Simulation summary

formula & space group & system & functional & remark & result \\
\hline
Sr2Pt(OH)8 & P21/c & - & DFT-r2SCAN & - & strongest IR peak position 3001 cm⁻¹; band strength A of the most intense IR absorption 2727 km/mol; total infrared absorption intensity 13392 km/mol; highest polar LO phonon frequency 3762 cm⁻¹ \\
Ca₃SnH₂ & Cmcm, No. 63 & at 600 K & DFT-r2SCAN & - & upper cut-off frequency enclosing 50% of the integrated spectral thermal conductivity κ(ω) 50 cm⁻¹; upper cut-off frequency enclosing 90% of the integrated spectral thermal conductivity κ(ω) 201 cm⁻¹ \\
C15 NbCr2 & Fd-3m & - & DFT-r2SCAN & - & square root of the per-axis mean-square displacement (MSD) of Nb at 0 K 0.035 angstrom; square root of the per-axis mean-square displacement (MSD) of Cr at 0 K 0.039 angstrom \\
SrNi2O4 & P21/m & at 300 K & r²SCAN+U & - & lattice contribution to the thermal conductivity parallel to a 7.3 W/mK; b-direction phonon thermal conductivity kph 3.4 W/mK; lattice thermal conductivity along the c axis 5.0 W/mK \\
KAlBr₄ & Pnna, No. 52 & - & r²SCAN+rVV10 & - & rms displacement u_rms of K along [100] at T = 298 K 0.170 angstrom; rms displacement of K along the b axis at 298 K 0.198 angstrom; 298 K rms displacement ⟨u_c²⟩^(1/2) of potassium atoms 0.198 angstrom; rms displacement u_rms of Al along [100] at T = 298 K 0.144 angstrom; rms displacement of Al along the b axis at 298 K 0.175 angstrom; 298 K rms displacement ⟨u_c²⟩^(1/2) of aluminum atoms 0.160 angstrom \\
GaO & P41212 & holes & r²SCAN+SOC & The holes are so heavy that they may hop rather than move in bands, which the calculation assumes & largest ratio of power factor to scattering time at 300 K 18 ×10¹⁰ W/(m K² s); largest ratio of power factor to scattering time at 600 K 25 ×10¹⁰ W/(m K² s); largest ratio of power factor to scattering time at 900 K 25 ×10¹⁰ W/(m K² s) \\
AlTe & P6₃/mmc, No. 194 & at 300 K & r²SCAN+rVV10 & - & upper cut-off frequency enclosing 50% of the integrated spectral thermal conductivity κ(ω) 54 cm⁻¹; upper cut-off frequency enclosing 90% of the integrated spectral thermal conductivity κ(ω) 86 cm⁻¹ \\
HfSe₂ & R3̄m, No. 166 & - & HSE06+SOC & - & conductivity-to-relaxation-time ratio (undoped, a direction, 600 K) 0.0034 ×10¹⁸ per Ω m s; conductivity-to-relaxation-time ratio (undoped, a direction, 900 K) 0.092 ×10¹⁸ per Ω m s; ratio of c-axis electrical conductivity to relaxation time at 600 K without doping 0.00077 ×10¹⁸ per Ω m s; ratio of c-axis electrical conductivity to relaxation time at 900 K without doping 0.024 ×10¹⁸ per Ω m s \\